DFT results

Compound & Space group & System & Method & Remark & Seebeck coefficient at 900 K and a carrier concentration of 1e+18 cm⁻³ [μV K⁻¹] & Seebeck coefficient at 900 K and a carrier concentration of 1e+19 cm⁻³ [μV K⁻¹] \\
\hline
hexagonal NbBaO$_{3}$ & P6$_{3}$/mmc & hole-type charge carriers & r2SCAN with spin–orbit coupling & The undoped crystal's own electrons and holes change the coefficient by 10 μV/K or more up to 10¹⁹ per cm³ at 300 K, up to 10²⁰ at 600 K and up to 10²⁰ at 900 K, and the second set's often at heavier doping and lower temperature too. Those values hang on the gap, and on giving electrons and holes the same relaxation time. r2SCAN usually makes a gap too narrow. HSE06 gives these bands a gap of 0.84 eV & 33 & 39 \\